Calculated properties

Compound & Space group & Functional & Result \\
\hline
Zn2CoSe3·8H2O & P21 & r²SCAN+rVV10 & calculated smallest direct band-gap energy Eg,dir 1.44 eV \\
CsAcO2 & R-3m & r²SCAN+rVV10 & magnetic moment 0.00 μB/atom \\
MgCrO2 & C2/m & r²SCAN+U & density 4.41 g/cm^3 \\
Ge2SbAsTe5 & P3m1 & r²SCAN+D4 & E_f -0.03 eV/atom \\